Simulation summary

r2SCAN meta-GGA gives an O atom (bonded to 2 In and 2 Zn; 3.58 Å from the defect) at an O vacancy holding one H (charge +1; as H on metal; the missing O was bonded to 2 In and 2 Zn; nearest metals Zn at 1.9 Å, In at 2.0 Å, In at 2.2 Å, Zn at 2.4 Å and Zn at 3.0 Å) in a-InGaZnO (In:Ga:Zn = 5:1:6) (remark: not checked against measurements; a learned potential made the glass; without the cell's charged background, about 0.2 eV higher per unit of positive charge; with the core hole its sign may differ) an initial-state O 1s binding-energy shift (relative to its element's mean in the defect-free film) of 0.66 eV and an initial-state O 1s binding-energy shift (relative to the same atom without the defect) of 0.01 eV.
r2SCAN meta-GGA gives an O atom (bonded to 2 Ga and 1 Zn; 3.43 Å from the defect) at interstitial H (charge -1; as a hydroxyl; nearest metals Ga at 2.2 Å, Ga at 2.4 Å, Zn at 2.4 Å, Zn at 2.6 Å and Zn at 2.7 Å) in amorphous Ga-Zn-O with Ga:Zn = 1:1 (remark: not checked against measurements; a learned potential made the glass; metals trap two of the electrons, and in HSE06 such forms are almost never as stable as charge +1; includes a lasting rearrangement of the glass; without the cell's charged background, about 0.2 eV higher per unit of positive charge; with the core hole its sign may differ) an initial-state O 1s binding-energy shift (relative to its element's mean in the defect-free film) of 0.25 eV and an initial-state O 1s binding-energy shift (relative to the same atom without the defect) of -0.14 eV.